Simulation summary

Calculations on gaseous SeHEt (name: ethylhydridoselenium) with ωB97M-V//ωB97X-D3(BJ) yield a cation relaxation energy (E$_{relaxed}$ − E$_{neutral}$ geometry) of -0.03 eV.
Calculations on gaseous InMe3(OH2) (name: aquatrimethylindium) with ωB97M-V//ωB97X-D3(BJ) yield a cation relaxation energy (E$_{relaxed}$ − E$_{neutral}$ geometry) of -1.19 eV.